{"formula": "α-cristobalite SiO2(101) with 4.9 single silanols per nm²", "case": "etch step (*O)SiF3 + HCl(g) + H2O(g) → *OH + H2O(g) + SiClF3(g) (HCl breaking the last Si-O back bond, with H2O as the proton's relay; once the site has reacted with 2 HF), 1.63 nm² cell", "xc": "RPBE//r2SCAN+rVV10", "remark": "r2SCAN+rVV10 missed its lab check on barriers; a higher saddle may lie on the way; a proton is already shared or passed in the adsorbed state; the saddle covers only a later part of the step; the saddle may be that of another motion", "barrier height ΔE‡ above the adsorbed pre-reaction complex [eV]": 1.40, "overall activation barrier including desorption (largest uphill energy difference from any state to a later one) [eV]": 1.40}